DFT results

clean GaN(10-10), surface N atom (bonded to 3 Ga, and to W of the adsorbate; 0.1 Å above the adsorbate-free surface's top heavy atom) beside intact adsorbed WF6, adsorption density 1.01 nm⁻²
functional: r2SCAN+rVV10
remark: partly dissociated, with a bond stretched by over 18%
shortest N–Ga bond length: 1.99 Å
largest bond length d(N–Ga): 2.04 Å
interatomic distance of the N-W bond (substrate to adsorbate): 1.93 Å